Simulation summary

[PBE0@PBE] monoclinic Pb₂ZrSnSe₆ (Cm, No. 8), [100], [010] shear strain component = +2.25%: computed smallest direct gap = 2.272 eV
[DFT-PBEsol] hcp Tl: density of states within about 0.2 eV of the Fermi level = 0.420 states/eV per atom
[DFT-r2SCAN] GeSc2SeTe3 (Imm2): volume = 28 Å³ per atom
[WC] tetragonal LuPd₂ (I4/mmm, No. 139), using the LuAg₂ cell parameters (remark: doubtful): mean Fermi velocity = 4.141 10⁵ m/s
[PBE+rVV10L] monoclinic ZrPtS₄ (P2/m, No. 10), -3% biaxial (100) strain at constant perpendicular cell length (remark: doubtful): mean electron effective mass = 0.61 electron masses
[DFT (LDA)] monoclinic InGaAlAs₃ (Cm, No. 8), [001] axis strained uniaxially by -1%: computed band gap = 0.4 eV
[PET-OMat-S (machine-learned potential)] trigonal InGaAsSb (P3m1, No. 156): volume = 30 Å³ per atom
[rVV10] orthorhombic ordered SnS₀.₅Se₀.₅ (Pmn2₁, No. 31): formation energy = -0.5 eV per atom
[DFT-PBE] orthorhombic K₂AgBi (Cmcm, No. 63), +1.5% [100] uniaxial strain, lateral dimensions fixed: mean distance to the nearest neighbour = 3.266 Å, shortest distance from Bi to its first shell of neighbours = 2.820 Å, longest distance from Bi to its first shell of neighbours = 2.820 Å
[GFN1-xTB (tight binding)] Ga4Al2PAs5 (Cm) (remark: without LO-TO splitting): highest zone-center phonon frequency = 388 cm⁻¹
[DFT-PBE] orthorhombic TaAl₂ (Cmmm, No. 65), using the TaZn₂ cell parameters: computed band gap = 0.0 eV
[SCAN] MnIr3 (Cmcm): net magnetic moment = 0.0 μB per atom